Computed values

| formula | symmetry | system | functional | remark | energy per atom referenced to the P-3c1-ordered phase with 50% unlike pairs [meV/atom] |
|---|---|---|---|---|---|
| Ta2Mg4O9 | P-3c1, no. 165 | P-3c1 site ordering, fraction of unlike pairs = 17% | SCAN | doubtful: it includes the strain energy of another functional's geometry | 207.6 |